According to an index that was given by hand, Ba3NiO5 (space group I4/mcm) (gap: HSE06) (remark: with an index that was given by hand) has a reticle-induced offset in best focus between two pitches of 15.9 nm, a thickness giving an optical density (OD) of 3 at a wavelength of 193 nm of 236 nm, a dense-line contrast of the mask of 100 %, an index of refraction of the film at 193 nm of 1.63 and an extinction coefficient κ of the film at a wavelength of 193 nm of 0.45.
At the Meep, on r2SCAN with the gap of HSE06 level, Cu2HgO4 (space group I41/a) (gap: HSE06) shows a reticle-induced offset in best focus between two pitches of 8.6 nm and a dense-line contrast of the mask of 95.5 %.
According to Meep, on r2SCAN, hexagonal Al3RuY3Si2 (space group P-62m) (gap: HSE06) has a reticle-induced offset in best focus between two pitches of 10.0 nm and a dense-line contrast of the mask of 92.6 %.
At the an index that was given by hand level, tetragonal WTi2Si2 (space group P4/mbm) (gap: HSE06) (remark: with an index that was given by hand) shows a reticle-induced offset in best focus between two pitches of 11.9 nm, a thickness giving an optical density (OD) of 3 at a wavelength of 193 nm of 45 nm, a dense-line contrast of the mask of 91.5 %, an index of refraction of the film at 193 nm of 1.19 and an extinction coefficient κ of the film at a wavelength of 193 nm of 2.47.